DFT results

crystal & system & theory & remark & result \\
\hline
oxygen vacancy with incorporated hydrogen near the interface of amorphous SiO$_{2}$ on amorphous InGaZnO$_{4}$, model 2 & 0.5 Å into the a-InGaZnO$_{4}$ from interface 1 & HISS & one site in one model; the passivant doesn't stay bonded at the defect; includes a wider rearrangement of the stack; the same calculation in HSE06 missed its lab check & (+3/+1) charge transition level above the a-InGaZnO$_{4}$ VBM 3.03 eV \\
an O vacancy near the interface of amorphous Al2O3 on amorphous InGaZnO4 & 2.4 Å into the amorphous InGaZnO4 from interface 1, at a site bonded to 2 Ga + 1 Zn & TASK & one site in one model; the glass itself may hold the carrier; a nearby site is lower; a lower state of another sort isn't counted; not converged with the cell's size; a lower structure may be missing; the same calculation in HSE06 missed its lab check & (+2/0) charge transition level above the a-InGaZnO$_{4}$ VBM 1.87 eV \\